{"compound": "amorphous InGaZnO4", "system": "Zn atom (bonded to 3 O; 2.84 Å from the defect) at interstitial H (charge +1; as a hydroxyl; nearest metals In at 2.6 Å, Ga at 2.7 Å, Zn at 2.7 Å, Zn at 2.8 Å and Ga at 3.0 Å)", "method": "HSE06 on r2SCAN geometries", "remark": "such values missed their lab check; a learned potential made the glass", "nuclear quadrupole coupling constant C_Q of ⁶⁷Zn [MHz]": 56.3}